Simulation summary

1. 3-atom Ag cluster on the β-Si<sub>3</sub>N<sub>4</sub>(10-10) surface terminated by 4.5 NH<sub>2</sub> and 4.5 NH per nm², non-reacted adsorption configuration: r2SCAN+rVV10 (remark: this method missed its lab check; may include a change of the surface itself) energy of the heaped or upright form less the flat-lying form 0.61 eV
2. supported Ag_2 cluster on bare RuO<sub>2</sub>(110), non-reacted adsorption configuration: RPBE (remark: the same calculation in r2SCAN+rVV10 missed its lab check; the slab's magnetism may be an artefact) energy of the heaped or upright form less the flat-lying form 0.82 eV
3. Nb_2 cluster on α-cristobalite SiO<sub>2</sub>(101) functionalized with F at 4.9 per nm², non-reacted adsorption configuration: r2SCAN+rVV10 (remark: this method missed its lab check; rests on an intact structure that is metastable against reacting with the surface; the flat form isn't level) energy of the heaped or upright form less the flat-lying form 0.92 eV
4. 5-atom Mn cluster on the clean TiSi<sub>2</sub> (C54) (001) surface, non-reacted adsorption configuration: r2SCAN+rVV10 (remark: this method missed its lab check; rests on an intact structure that is metastable against reacting with the surface; the thin slab distorts; the surface is metastable, as it has a lower form) energy of the heaped or upright form less the flat-lying form 0.39 eV
5. 3-atom Nb cluster on TiN(111) capped by 1 ML NH occupying the N sites of the following layer, non-reacted adsorption configuration: RPBE (remark: the same calculation in r2SCAN+rVV10 missed its lab check; rests on an intact structure that is metastable against reacting with the surface; an idealized termination) energy of the heaped or upright form less the flat-lying form 1.11 eV
6. cluster of 2 antimony atoms on hydroxylated monoclinic HfO<sub>2</sub>(-111) with terminal and bridging OH densities of 2.3 and 2.3 per nm², non-reacted adsorption configuration: r2SCAN+rVV10 (remark: this method missed its lab check) energy of the heaped or upright form less the flat-lying form 0.55 eV
7. Mg_6 cluster on monolayer MoSe<sub>2</sub>, non-reacted adsorption configuration: PBEsol (remark: the same calculation in r2SCAN+rVV10 missed its lab check; a larger cell may hold a lower, longer shape; rests on an intact structure that is metastable against reacting with the surface) energy of the heaped or upright form less the flat-lying form 0.18 eV
8. supported Ti_6 cluster on bare RuAl(110), non-reacted adsorption configuration: PBEsol (remark: the same calculation in r2SCAN+rVV10 missed its lab check) energy of the heaped or upright form less the flat-lying form 2.43 eV
9. Zn_6 cluster on monolayer WS<sub>2</sub>, non-reacted adsorption configuration: r2SCAN+rVV10 (remark: this method missed its lab check; a larger cell may hold a lower, longer shape) energy of the heaped or upright form less the flat-lying form 0.24 eV
10. 6-atom magnesium cluster on the (111) surface of aluminum, non-reacted adsorption configuration: PBEsol (remark: the same calculation in r2SCAN+rVV10 missed its lab check) energy of the heaped or upright form less the flat-lying form 0.24 eV
11. 6-atom niobium cluster on the (110) surface of molybdenum, non-reacted adsorption configuration: PBEsol (remark: the same calculation in r2SCAN+rVV10 missed its lab check) energy of the heaped or upright form less the flat-lying form 1.62 eV
12. a 4-atom Pd cluster on monolayer 1T-SnS2, unreacted with the surface: r2SCAN+rVV10 (remark: this method missed its lab check; rests on an intact structure that is metastable against reacting with the surface; the flat form isn't level) energy of the heaped or upright form less the flat-lying form 1.22 eV
13. a 2-atom Fe cluster on Si(111), with one CH3 on each top Si atom, unreacted with the surface: PBEsol (remark: the same calculation in r2SCAN+rVV10 missed its lab check; an atom lies within the surface; the lowest form lies wholly beneath the top layer; the flat form isn't level) energy of the heaped or upright form less the flat-lying form 1.48 eV
14. supported Bi_6 cluster on bare TiC(100), non-reacted adsorption configuration: RPBE (remark: the same calculation in r2SCAN+rVV10 missed its lab check; a larger cell may hold a lower, longer shape) energy of the heaped or upright form less the flat-lying form 0.53 eV
15. 4-atom tin cluster on the (111) surface of silver, non-reacted adsorption configuration: RPBE (remark: the same calculation in r2SCAN+rVV10 missed its lab check) energy of the heaped or upright form less the flat-lying form 0.39 eV
16. a 4-atom Ni cluster on monolayer MoTe2, unreacted with the surface: PBEsol (remark: the same calculation in r2SCAN+rVV10 missed its lab check; an atom lies within the surface; rests on an intact structure that is metastable against reacting with the surface; the flat form isn't level) energy of the heaped or upright form less the flat-lying form 1.12 eV